First-principles data

glassy SiO2 of low density, one Xe atom, most favorable site in one cell, center to nearest glass atom 3.72 Å before insertion, shortest contact after insertion 3.74 Å for Xe–O, no thermal motion by r²SCAN+rVV10 (remark: the glass is a bond-switching model) => q_Bader(Xe) 0.02 e, maximum atomic displacement of the glass 0.02 Å, glass strain energy 0.00 eV